Simulation summary

compound	symmetry	theory	shear modulus [GPa]	Young's modulus [GPa]	Poisson ratio	density [g/cm³]	hydrostatic bulk modulus [GPa]	universal anisotropy index
Y4P3Se	I4/mmm	r²SCAN	63.7	155	0.21	4.74	90.3	0.49